{"formula": "orthorhombic CuBSe₂", "sg": "#33", "case": "chlorine dopant on a selenium site (site 1 of 2), 1 in 16", "xc": "r2SCAN meta-GGA", "substitution energy [eV]": 1.20}
{"formula": "rhombohedral HfTa₃C₃", "sg": "#160", "case": "titanium dopant on a tantalum site (site 3 of 3), 1 in 12", "xc": "r2SCAN+SOC", "remark": "doubtful: it includes the strain energy of another functional's geometry", "substitution energy [eV]": -0.10}
{"formula": "tetragonal LaIn₂Sn", "sg": "#123", "case": "barium dopant on a lanthanum site, 1 in 8", "xc": "MACE-MPA-0 (machine-learned potential)", "substitution energy [eV]": 1.01}
{"formula": "hexagonal Ti₄InGeN₂", "sg": "#187", "case": "sulfur dopant on a nitrogen site, 1 in 8", "xc": "MS1", "remark": "doubtful: it includes the strain energy of another functional's geometry", "substitution energy [eV]": 2.39}
{"formula": "monoclinic Hf₂ZrSnSe₈", "sg": "#10", "case": "arsenic dopant on a selenium site (site 3 of 4), 1 in 16", "xc": "MS0", "remark": "doubtful: it includes the strain energy of another functional's geometry", "substitution energy [eV]": 1.76}
{"formula": "Ti4Si2CN", "sg": "P-3m1", "case": "Ge substituting for Si, 1 in 8", "xc": "DFT (PBEsol)", "substitution energy [eV]": 0.03}
{"formula": "hexagonal LaPdP", "sg": "#194", "case": "zinc dopant on a palladium site, 1 in 8", "xc": "HSE06 hybrid DFT", "remark": "doubtful: it includes the strain energy of another functional's geometry", "substitution energy [eV]": 1.92}
{"formula": "monoclinic CdHgTe₂", "sg": "#6", "case": "indium dopant on a mercury site (site 1 of 3), 1 in 6", "xc": "DFT (PBEsol)", "remark": "doubtful", "substitution energy [eV]": 0.14}
{"formula": "trigonal TiPdTe₄", "sg": "#164", "case": "lead dopant on a titanium site, 1 in 4", "xc": "r2SCAN+rVV10", "substitution energy [eV]": 2.07}
{"formula": "tetragonal BaMg₂Si₂", "sg": "#139", "case": "lanthanum dopant on a barium site, 1 in 5", "xc": "HSE06 hybrid DFT", "substitution energy [eV]": -0.27}
{"formula": "orthorhombic WMoIrRh", "sg": "#47", "case": "gold dopant on a rhodium site, 1 in 8", "xc": "MACE-MPA-0 (machine-learned potential)", "substitution energy [eV]": 1.43}
{"formula": "tetragonal Si₂C", "sg": "#119", "case": "bismuth dopant on a silicon site (next to 4 C), 1 in 20", "xc": "r2SCAN meta-GGA", "substitution energy [eV]": 4.20}
{"formula": "hexagonal Zr₃PdCu₂Al₃", "sg": "#189", "case": "gold dopant on a copper site, 1 in 12", "xc": "r2SCAN+SOC", "remark": "doubtful: it includes the strain energy of another functional's geometry", "substitution energy [eV]": -0.85}
{"formula": "orthorhombic CsNaTiO₃", "sg": "#63", "case": "selenium dopant on an oxygen site (6-fold site), 1 in 24", "xc": "r2SCAN+rVV10", "substitution energy [eV]": 3.74}
{"formula": "Sr5Ca2", "sg": "C2/m", "case": "La substituting for Ca, 1 in 8", "xc": "DFT (PBEsol)", "substitution energy [eV]": 0.63}
{"formula": "tetragonal Cu₂MoSe₄", "sg": "#121", "case": "tungsten dopant on a molybdenum site, 1 in 5", "xc": "HSE06 hybrid DFT", "remark": "doubtful: it includes the strain energy of another functional's geometry", "substitution energy [eV]": 0.09}
{"formula": "A15 V3Ir", "sg": "Pm-3n", "case": "W substituting for Ir, 1 in 8", "xc": "vdW-DF3-opt2", "remark": "doubtful: it includes the strain energy of another functional's geometry", "substitution energy [eV]": 1.74}
{"formula": "monoclinic CsGaSe₂", "sg": "#15", "case": "silicon dopant on a gallium site, 1 in 8", "xc": "HSE06 hybrid DFT", "remark": "doubtful: it includes the strain energy of another functional's geometry", "substitution energy [eV]": 2.15}
{"formula": "monoclinic CuSeO₄", "sg": "#15", "case": "tellurium dopant on a selenium site, 1 in 6", "xc": "HSE06 hybrid DFT", "remark": "doubtful: it includes the strain energy of another functional's geometry", "substitution energy [eV]": 0.00}
{"formula": "thortveitite-type Ca₂As₂O₇", "case": "sulfur dopant on an oxygen site (site 1 of 3), 1 in 21", "xc": "r2SCAN+D3(BJ)", "remark": "doubtful: the cell's symmetry or starting geometry may have kept it from a lower structure", "substitution energy [eV]": 3.32}
{"formula": "BiIn3Se6", "sg": "P21/m", "case": "Hf substituting for Bi, 1 in 4", "xc": "r2SCAN+D3(BJ)", "substitution energy [eV]": -2.28}
{"formula": "tetragonal Pd₁₂In₃Sn", "sg": "#123", "case": "gallium dopant on an indium site (site 1 of 2), 1 in 6", "xc": "r2SCAN meta-GGA", "substitution energy [eV]": 0.19}
{"formula": "Ag2CdGeS4", "sg": "Pna21", "case": "Sn substituting for Ge, 1 in 4", "xc": "PET-MAD-S 1.6 (machine-learned potential)", "substitution energy [eV]": -0.04}
{"formula": "tetragonal CdHg₄Te₅", "sg": "#82", "case": "arsenic dopant on a tellurium site (next to 4 Hg), 1 in 15", "xc": "DFT-LDA", "substitution energy [eV]": 0.87}
{"formula": "trirutile-type NiTa₂O₆", "case": "bismuth dopant on a tantalum site, 1 in 8", "xc": "HSE06 hybrid DFT", "remark": "doubtful: it includes the strain energy of another functional's geometry", "substitution energy [eV]": 8.27}
{"formula": "HfS₂", "case": "selenium dopant on a sulfur site in a sheet, 1 in 24", "xc": "SCAN", "remark": "doubtful: it includes the strain energy of another functional's geometry", "substitution energy [eV]": 0.47}
{"formula": "triclinic Pb₄SSe₃", "sg": "#2", "case": "tellurium dopant on a sulfur site, 1 in 4", "xc": "r2SCAN meta-GGA", "substitution energy [eV]": 0.52}
{"formula": "tetragonal LaCoSi₃", "sg": "#107", "case": "strontium dopant on a lanthanum site, 1 in 5", "xc": "r2SCAN meta-GGA", "substitution energy [eV]": 1.26}
{"formula": "hexagonal BaPtZn", "sg": "#194", "case": "lanthanum dopant on a barium site, 1 in 8", "xc": "r2SCAN+SOC", "substitution energy [eV]": -0.38}
{"formula": "A15 Nb3Pt", "sg": "Pm-3n", "case": "Gd substituting for Nb, 1 in 24", "xc": "DFT (PBEsol)", "substitution energy [eV]": 0.80}
{"formula": "tetragonal Hf₂NbCN₂", "sg": "#107", "case": "zirconium dopant on a hafnium site (next to 4 C and 2 N), 1 in 10", "xc": "TM", "remark": "doubtful: it includes the strain energy of another functional's geometry", "substitution energy [eV]": 0.20}
{"formula": "trigonal Hf₂ZrS₄Se₂", "sg": "#156", "case": "arsenic dopant on a selenium site (next to 3 Hf), 1 in 8", "xc": "optB88-vdW", "substitution energy [eV]": 2.19}